hydroxylated monoclinic HfO2(-111), with 2.3 terminal OH and 2.3 bridging OH per nm², band of the antisymmetric Ru-C stretch of CH bonded to two C and Ru (one mode per cell) at the reacting site after the step O-H* + RuCp2 → O-Ru(C5H5)* + CpH, 1.3 nm² cell; r2SCAN+rVV10 (remark: the product may have lower forms; less sure, as it couples to atoms that were held); participation of the named motion in the band 57 %